DFT results

Compound; Space group; Case; Method; Result
Ge2ZrTiO6; P4mm; -; DFT-PBEsol; formation enthalpy -2.28 eV per atom
ordered Sc0.5In0.5N; C2/m; -; PET-MAD-S 1.6+D3(BJ) (machine-learned potential); "polycrystalline shear modulus in the Voigt-Reuss-Hill approximation 125.0 GPa; Young's modulus (Voigt–Reuss–Hill average) 310.2 GPa; Poisson's ratio ν_H in the Hill approximation 0.240; speed of sound (longitudinal, polycrystalline) 7.447 km s⁻¹; polycrystalline shear wave velocity 4.354 km s⁻¹; Debye temperature Θ_D from the average sound velocity 631.0 K"
LISe; P-4m2; -; DFT-PBEsol; formation enthalpy -0.83 eV per atom
BiSb3Se3Te3; R3m; (001) plane strained biaxially by -2.25%, remaining dimensions unchanged; HSEsol; calculated energy gap 0.18 eV
magnesium diiodide; -; 2D sheet; DFT (r2SCAN); EA 2.50 eV
Ru2Pt; P63/mmc; keeping the Ru2Ni lattice; DFT-PBEsol; "average DOS within approximately ±0.2 eV of the Fermi level 0.973 states/eV per atom; direction-averaged Drude plasma frequency 7.827 eV; ħω_p,ab 7.977 eV; c-axis unscreened plasma energy 7.518 eV; directionally averaged resistivity–mean free path product 4.721 10⁻¹⁶ Ω m²; bulk resistivity × MFP, basal plane 4.683 10⁻¹⁶ Ω m²"
Ga2ScAlO6; R3; R3 ordered phase, 75% dissimilar pairs; DFT-PBEsol; "unit-cell parameter a 5.019 Å; unit cell dimension c 13.53 Å; density ρ 5.187 g/cm3; mean nearest-neighbour (NN) spacing 1.922 Å"
Ca3Ga2O5Cl2; I4/mmm; -; SevenNet-0+D3(BJ) (machine-learned potential); average volume per atom 14.0 Å3/atom
Mo2Cr; P-3m1; -; MACE-MPA-0 (machine-learned potential); average volume per atom 15.1 Å3/atom
Fe3GaO; Pm-3m; -; DFT-PBEsol; "spin polarization near the Fermi level -59.26 %; maximum spin magnetic moment on a single atom 1.795 μ_B"
ordered GaP0.25As0.75; P3m1; -; DFT-PBE; average volume per atom 23.0 Å3/atom
BaPbNb2O6; P4mm; -; DFT-PBE; average DOS within approximately ±0.2 eV of the Fermi level 0.293 states/eV per atom